## α-cristobalite SiO$_2$ (101) with silanol number α$_{OH}$ = 4.9 nm⁻² (single silanols), C atom (bonded to 2 H, C and Al; C-C 1.54 Å, C-Al 1.98 Å) of intact adsorbed Al(iBu)3, adsorption density 0.61 nm⁻²
PBEsol ΔSCF on r²SCAN+rVV10 geometries results
remark: not checked against measurements
core-level C 1s binding-energy shift (relative to C bonded to 2 H, C and Al in gaseous Al(iBu)3): -0.94 eV